First-principles data

compound, system, theory, remark, "transition-state energy relative to that on the clean surface, both referenced to the gas phase [eV]"
the reaction MoOCl4* → MoOCl3* + Cl* on Mo(110) precovered with 7.1 CH3 per nm², 1.12 nm² cell, optB88-vdW//rev-vdW-DF2, "the same calculation in rev-vdW-DF2 missed its lab check on clean surfaces' barriers; the barrier may be too high, as the path starts above the reactants' lowest state; the layer rearranges into a higher form than its reference, and a lower one may exist; the clean surface's value is doubtful", 3.88